Simulation summary

| Formula | Space group | Theory | Result |
|---|---|---|---|
| KLi3GeO4 | P-1, #2 | r²SCAN | electron density-of-states effective mass 0.53 m0; CB effective density of states at 300 K 9.7e+18 cm^-3; energy distance from the lowest conduction band to the next 1.31 eV; hole mass 6.0 m0; hole density-of-states effective mass 6.5 m0; VB effective density of states at 300 K 4.1e+20 cm^-3 |
| Sr2MgAu3Al4 | P-4m2 | r²SCAN | mean net atomic charge of Sr from Bader analysis 1.38 e; mean net atomic charge of Mg from Bader analysis 1.41 e; mean net atomic charge of Au from Bader analysis -2.62 e; mean net atomic charge of Al from Bader analysis 0.92 e |
| melilite-type Sr2ZnSi2O7 | - | GW (G₀W₀@r²SCAN) | computed Eg 7.1 eV |
| La3CuAu2In3 | P-62m, #189 | r²SCAN | 11 component of the elastic stiffness tensor in Voigt notation 106 GPa; 12 component of the elastic stiffness tensor in Voigt notation 38.8 GPa; 13 component of the elastic stiffness tensor in Voigt notation 69.9 GPa; 33 component of the elastic stiffness tensor in Voigt notation 101 GPa; 44 component of the elastic stiffness tensor in Voigt notation 42.4 GPa |
| Ca3Ni2P3 | Cmcm, #63 | r²SCAN | Ni–P nearest-neighbor distance 2.25 Å; Ca–P nearest-neighbor distance 2.80 Å; Ca–Ni nearest-neighbor distance 2.94 Å |
| ScMgZn17 | R3m | r²SCAN | lightness (L*) 86; CIELAB a* (+ red, − green) -1; b* (CIELAB color) -3; CIE 1976 a,b chroma 4 |
| Th5Sn4 | P6_3/mcm, #193 | r²SCAN | unscreened intraband plasma energy 2.71 eV; minimum principal-axis bare plasma energy ħω_p,min 1.96 eV; first (lowest) plasmon energy 14.38 eV; solar energy absorption of an opaque layer 42 %; VLT (10 nm film) 20 %; bandwidth of hyperbolic dispersion 0.00 eV |
| La4PtGa3 | Pmm2 | r²SCAN | bandwidth of hyperbolic dispersion 0.00 eV; mean ε2 over 800–2500 nm (interband only, no Drude term) 40 |